Computed values

Task: estimate the SevenNet-0 (machine-learned potential) result for AlScSi2O7 (space group C2).
Answer: E<sub>form</sub> -3.03 eV per atom

Task: estimate the r2SCAN+rVV10 result for tetragonal Ge<sub>2</sub>TiZrO<sub>6</sub> (space group P4/mmm) (remark: doubtful: it includes the strain energy of another functional's geometry).
Answer: E<sub>form</sub> -2.20 eV per atom

Task: estimate the r2SCAN+rVV10 result for monoclinic Mo<sub>3</sub>WS<sub>6</sub>Se<sub>2</sub> (space group Pm) (remark: doubtful: it includes the strain energy of another functional's geometry).
Answer: E<sub>form</sub> -0.95 eV per atom

Q: What does DFT-r2SCAN give for rhombohedral GeNi<sub>3</sub>Si<sub>4</sub> (space group R3) (remark: doubtful: it includes the strain energy of another functional's geometry)?
A: The E<sub>form</sub> is 0.07 eV per atom.

Q: What does MACE-MPA-0 (machine-learned potential) give for rhombohedral Cr<sub>2</sub>Te<sub>3</sub> (space group R-3)?
A: The E<sub>form</sub> is -0.23 eV per atom.

Task: estimate the SevenNet-0 (machine-learned potential) result for SnMoSe4 (space group P2/m) (remark: doubtful: it includes the strain energy of another functional's geometry).
Answer: E<sub>form</sub> -0.43 eV per atom

Task: estimate the PBE+D3(BJ) result for monoclinic SnZrSe<sub>4</sub> (space group P2/m).
Answer: E<sub>form</sub> -0.79 eV per atom

Task: estimate the WC result for α-Ti<sub>3</sub>C<sub>2</sub>Si (remark: doubtful: it includes the strain energy of another functional's geometry).
Answer: E<sub>form</sub> -0.96 eV per atom

Task: estimate the DFT (LDA) result for monoclinic WNbTiN<sub>3</sub> (space group Pm) (remark: doubtful: it includes the strain energy of another functional's geometry).
Answer: E<sub>form</sub> -1.70 eV per atom

Q: What does DFT-PBEsol give for monoclinic Ti<sub>2</sub>Ag<sub>5</sub>F<sub>13</sub> (space group C2/m)?
A: The E<sub>form</sub> is -2.13 eV per atom.

Q: What does AM05 give for Mn5Ge3 (space group P63/mcm) (remark: doubtful: it includes the strain energy of another functional's geometry)?
A: The E<sub>form</sub> is -0.11 eV per atom.

Task: estimate the DFT-PBE result for tetragonal MgCa<sub>3</sub>O<sub>4</sub> (space group P4/mmm) (remark: doubtful: it includes the strain energy of another functional's geometry).
Answer: E<sub>form</sub> -2.78 eV per atom